The reaction PH3(g) → PH2* + H* (dissociative adsorption) at the two atoms of one dimer (bare Ge and bare Ge) on clean Si0.75Ge0.25(001)-2×1, strained to the lattice of Si (−1.0%) (2.36 nm² cell) was studied in r2SCAN+rVV10 (remark: one random arrangement of the alloy), where its d(P–Ge) at the TS (bond formed) equals 2.35 angstrom, its d(H–Ge) at the TS (bond formed) equals 1.94 angstrom, its TS bond length of the P–H bond that is cleaved equals 1.64 angstrom and its ν$_{i}$(TS), lower bound equals 904 cm^-1.